Calculated properties

gaseous GeCl3(O2CH) was studied in PBE0-D3(BJ), where its Ge-Cl bond distance, center to ligand equals 2.109 Å, its shortest center-to-ligand Ge-O distance equals 1.795 Å, its longest Ge–O coordination distance at the Ge center equals 2.874 Å, its partial charge on the central Ge from IAO population analysis equals 1.19 e and its q(Ge) of the central atom from Bader analysis equals 2.12 e.
Si-N bond breaking by H2O (aqueous, Si3N4 cluster model Si(NH2)3-NHSi(OH)3) (associative reaction in pure water with 3 more waters included explicitly) was studied in PBE0-D3(BJ)/SMD//B3LYP-D4 (remark: this method missed its lab check; in ωB97M-V/SMD it lies below a neighboring minimum, so is no barrier from that side), where its relative Gibbs energy of the third transition state (hydrogen transfer, 25 °C, separated reactants = 0) equals 4.8 kJ/mol and its Gibbs free energy of the fourth transition state (H transfer) relative to the separated reactants at 25 °C equals 4.4 kJ/mol.